DFT results

Task: estimate the PET-MAD-S 1.6 (machine-learned potential) result for NbTaP2 [Imm2, orthorhombic].
Answer: shear modulus (VRH average) 97.84 GPa and Hill-averaged Young's modulus 246.4 GPa